## gaseous Ir(EtCp)(CO)2, name: dicarbonyl(ethylcyclopentadienyl)iridium
binary-encounter-Bethe (BEB) theory on G0W0 levels//ωB97X-D3(BJ) results
remark: not checked against measurements
electron-impact ionization rate coefficient (Maxwellian electrons, kT = 2 eV): 1.3e-15 m³/s
electron-impact ionization rate coefficient (Maxwellian electrons, kT = 3 eV): 8.2e-15 m³/s
electron-impact ionization rate coefficient (Maxwellian electrons, kT = 5 eV): 4.5e-14 m³/s
electron-impact ionization rate coefficient (Maxwellian electrons, kT = 10 eV): 2.2e-13 m³/s

## gaseous NiCl2(OH2), name: aquadichloronickel
binary-encounter-Bethe (BEB) theory on G0W0 levels//ωB97X-D3(BJ) results
remark: not checked against measurements
electron-impact ionization rate coefficient (Maxwellian electrons, kT = 2 eV): 2.5e-16 m³/s
electron-impact ionization rate coefficient (Maxwellian electrons, kT = 3 eV): 2.2e-15 m³/s
electron-impact ionization rate coefficient (Maxwellian electrons, kT = 5 eV): 1.5e-14 m³/s
electron-impact ionization rate coefficient (Maxwellian electrons, kT = 10 eV): 8.1e-14 m³/s

## gaseous Cr(OH)2, name: dihydroxochromium
binary-encounter-Bethe (BEB) theory on G0W0 levels//ωB97X-D3(BJ) results
remark: not checked against measurements
electron-impact ionization rate coefficient (Maxwellian electrons, kT = 2 eV): 2.4e-16 m³/s
electron-impact ionization rate coefficient (Maxwellian electrons, kT = 3 eV): 1.8e-15 m³/s
electron-impact ionization rate coefficient (Maxwellian electrons, kT = 5 eV): 1.1e-14 m³/s
electron-impact ionization rate coefficient (Maxwellian electrons, kT = 10 eV): 5.6e-14 m³/s

## gaseous TeO2Cl2, name: dichlorodioxotellurium
binary-encounter-Bethe (BEB) theory on Hartree-Fock orbitals with an ωB97M-V threshold results
remark: not checked against measurements
electron-impact ionization rate coefficient (Maxwellian electrons, kT = 2 eV): 8e-17 m³/s
electron-impact ionization rate coefficient (Maxwellian electrons, kT = 3 eV): 1e-15 m³/s
electron-impact ionization rate coefficient (Maxwellian electrons, kT = 5 eV): 9.6e-15 m³/s
electron-impact ionization rate coefficient (Maxwellian electrons, kT = 10 eV): 6.3e-14 m³/s

## gaseous InMe2(OCH2CF3), name: dimethyl(2,2,2-trifluoroethoxo)indium
binary-encounter-Bethe (BEB) theory on G0W0 levels//ωB97X-D3(BJ) results
remark: not checked against measurements
electron-impact ionization rate coefficient (Maxwellian electrons, kT = 2 eV): 3.2e-16 m³/s
electron-impact ionization rate coefficient (Maxwellian electrons, kT = 3 eV): 2.8e-15 m³/s
electron-impact ionization rate coefficient (Maxwellian electrons, kT = 5 eV): 2e-14 m³/s
electron-impact ionization rate coefficient (Maxwellian electrons, kT = 10 eV): 1.1e-13 m³/s

## gaseous Zr(NMe2)3(O2CH), name: tris(dimethylamido)(formato)zirconium
binary-encounter-Bethe (BEB) theory on Hartree-Fock orbitals with an ωB97M-V threshold results
remark: not checked against measurements
electron-impact ionization rate coefficient (Maxwellian electrons, kT = 2 eV): 9.3e-16 m³/s
electron-impact ionization rate coefficient (Maxwellian electrons, kT = 3 eV): 6.3e-15 m³/s
electron-impact ionization rate coefficient (Maxwellian electrons, kT = 5 eV): 3.9e-14 m³/s
electron-impact ionization rate coefficient (Maxwellian electrons, kT = 10 eV): 2e-13 m³/s

## gaseous Pd(acac)2, name: bis(acetylacetonato)palladium
binary-encounter-Bethe (BEB) theory on G0W0 levels//ωB97X-D3(BJ) results
remark: not checked against measurements
electron-impact ionization rate coefficient (Maxwellian electrons, kT = 2 eV): 1.2e-15 m³/s
electron-impact ionization rate coefficient (Maxwellian electrons, kT = 3 eV): 8.7e-15 m³/s
electron-impact ionization rate coefficient (Maxwellian electrons, kT = 5 eV): 5.2e-14 m³/s
electron-impact ionization rate coefficient (Maxwellian electrons, kT = 10 eV): 2.6e-13 m³/s

## gaseous MnCp(CO)(SMe2), name: carbonyl(cyclopentadienyl)(dimethyl sulfide)manganese
binary-encounter-Bethe (BEB) theory on Hartree-Fock orbitals with an ωB97M-V threshold results
remark: not checked against measurements
electron-impact ionization rate coefficient (Maxwellian electrons, kT = 2 eV): 1.4e-15 m³/s
electron-impact ionization rate coefficient (Maxwellian electrons, kT = 3 eV): 7.1e-15 m³/s
electron-impact ionization rate coefficient (Maxwellian electrons, kT = 5 eV): 3.6e-14 m³/s
electron-impact ionization rate coefficient (Maxwellian electrons, kT = 10 eV): 1.7e-13 m³/s

## gaseous NbO2Cl, name: chlorodioxoniobium
binary-encounter-Bethe (BEB) theory on Hartree-Fock orbitals with an ωB97M-V threshold results
remark: not checked against measurements
electron-impact ionization rate coefficient (Maxwellian electrons, kT = 2 eV): 1.1e-16 m³/s
electron-impact ionization rate coefficient (Maxwellian electrons, kT = 3 eV): 1.2e-15 m³/s
electron-impact ionization rate coefficient (Maxwellian electrons, kT = 5 eV): 9.6e-15 m³/s

## gaseous Zn(NEtMe), name: (ethylmethylamido)zinc
binary-encounter-Bethe (BEB) theory on G0W0 levels//ωB97X-D3(BJ) results
remark: not checked against measurements
electron-impact ionization rate coefficient (Maxwellian electrons, kT = 2 eV): 8.3e-16 m³/s
electron-impact ionization rate coefficient (Maxwellian electrons, kT = 3 eV): 4.7e-15 m³/s
electron-impact ionization rate coefficient (Maxwellian electrons, kT = 5 eV): 2.4e-14 m³/s
electron-impact ionization rate coefficient (Maxwellian electrons, kT = 10 eV): 1.1e-13 m³/s

## gaseous CHCl2I, name: dichloroiodomethane
binary-encounter-Bethe (BEB) theory on G0W0 levels//ωB97X-D3(BJ) results
remark: not checked against measurements
electron-impact ionization rate coefficient (Maxwellian electrons, kT = 2 eV): 4.5e-16 m³/s
electron-impact ionization rate coefficient (Maxwellian electrons, kT = 3 eV): 3.7e-15 m³/s
electron-impact ionization rate coefficient (Maxwellian electrons, kT = 5 eV): 2.3e-14 m³/s
electron-impact ionization rate coefficient (Maxwellian electrons, kT = 10 eV): 1.1e-13 m³/s

## gaseous MnOCl2, name: dichlorooxomanganese
binary-encounter-Bethe (BEB) theory on G0W0 levels//ωB97X-D3(BJ) results
remark: not checked against measurements
electron-impact ionization rate coefficient (Maxwellian electrons, kT = 2 eV): 1.5e-16 m³/s
electron-impact ionization rate coefficient (Maxwellian electrons, kT = 3 eV): 1.6e-15 m³/s
electron-impact ionization rate coefficient (Maxwellian electrons, kT = 5 eV): 1.2e-14 m³/s
electron-impact ionization rate coefficient (Maxwellian electrons, kT = 10 eV): 7e-14 m³/s

## gaseous HfCp2Cl, name: chlorobis(cyclopentadienyl)hafnium
binary-encounter-Bethe (BEB) theory on G0W0 levels//ωB97X-D3(BJ) results
remark: not checked against measurements
electron-impact ionization rate coefficient (Maxwellian electrons, kT = 2 eV): 2.3e-15 m³/s
electron-impact ionization rate coefficient (Maxwellian electrons, kT = 3 eV): 1.2e-14 m³/s
electron-impact ionization rate coefficient (Maxwellian electrons, kT = 5 eV): 6e-14 m³/s
electron-impact ionization rate coefficient (Maxwellian electrons, kT = 10 eV): 2.6e-13 m³/s

## gaseous Ti(CH2SiMe3)Cl3, name: trichloro(trimethylsilylmethyl)titanium
binary-encounter-Bethe (BEB) theory on G0W0 levels//ωB97X-D3(BJ) results
remark: not checked against measurements
electron-impact ionization rate coefficient (Maxwellian electrons, kT = 2 eV): 5.3e-16 m³/s
electron-impact ionization rate coefficient (Maxwellian electrons, kT = 3 eV): 5.2e-15 m³/s
electron-impact ionization rate coefficient (Maxwellian electrons, kT = 5 eV): 3.8e-14 m³/s
electron-impact ionization rate coefficient (Maxwellian electrons, kT = 10 eV): 2.1e-13 m³/s

## gaseous YF2, name: yttrium difluoride
binary-encounter-Bethe (BEB) theory on G0W0 levels//ωB97X-D3(BJ) results
remark: not checked against measurements
electron-impact ionization rate coefficient (Maxwellian electrons, kT = 2 eV): 1.1e-15 m³/s
electron-impact ionization rate coefficient (Maxwellian electrons, kT = 3 eV): 4.4e-15 m³/s
electron-impact ionization rate coefficient (Maxwellian electrons, kT = 5 eV): 1.7e-14 m³/s
electron-impact ionization rate coefficient (Maxwellian electrons, kT = 10 eV): 6e-14 m³/s

## gaseous GeOI2, name: diiodooxogermanium
binary-encounter-Bethe (BEB) theory on G0W0 levels//ωB97X-D3(BJ) results
remark: not checked against measurements
electron-impact ionization rate coefficient (Maxwellian electrons, kT = 2 eV): 5.1e-16 m³/s
electron-impact ionization rate coefficient (Maxwellian electrons, kT = 3 eV): 4.2e-15 m³/s
electron-impact ionization rate coefficient (Maxwellian electrons, kT = 5 eV): 2.6e-14 m³/s
electron-impact ionization rate coefficient (Maxwellian electrons, kT = 10 eV): 1.2e-13 m³/s

## gaseous SeHCl, name: chlorohydridoselenium
binary-encounter-Bethe (BEB) theory on G0W0 levels//ωB97X-D3(BJ) results
remark: not checked against measurements
electron-impact ionization rate coefficient (Maxwellian electrons, kT = 2 eV): 2.9e-16 m³/s
electron-impact ionization rate coefficient (Maxwellian electrons, kT = 3 eV): 2.2e-15 m³/s
electron-impact ionization rate coefficient (Maxwellian electrons, kT = 5 eV): 1.4e-14 m³/s
electron-impact ionization rate coefficient (Maxwellian electrons, kT = 10 eV): 6.5e-14 m³/s

## gaseous AlHI, name: hydridoiodoaluminium
binary-encounter-Bethe (BEB) theory on G0W0 levels//ωB97X-D3(BJ) results
remark: not checked against measurements
electron-impact ionization rate coefficient (Maxwellian electrons, kT = 2 eV): 7.1e-16 m³/s
electron-impact ionization rate coefficient (Maxwellian electrons, kT = 3 eV): 4.6e-15 m³/s
electron-impact ionization rate coefficient (Maxwellian electrons, kT = 5 eV): 2.4e-14 m³/s
electron-impact ionization rate coefficient (Maxwellian electrons, kT = 10 eV): 9.6e-14 m³/s